Calculations on tetragonal BaCu$_2$Se$_2$ [I4/mmm, no. 139] with r²SCAN yield a density of 6.52 g/cm³, an energy above competing phases of 28 meV/atom and a cohesive energy of 4.00 eV/atom.
Calculations on tetragonal Mn$_3$CuAg [P4/nmm, no. 129] with r²SCAN yield a spin polarisation of the current, negative for the minority spin of 0.0 %, a lowest plasma frequency of any direction of 2.34 eV, a highest plasma frequency of any direction of 4.53 eV, a resistivity times mean free path of 14.5 10⁻¹⁶ Ω m², a resistivity times mean free path, along the best axis of 11.3 10⁻¹⁶ Ω m² and a resistivity times mean free path, along the worst axis of 33.0 10⁻¹⁶ Ω m².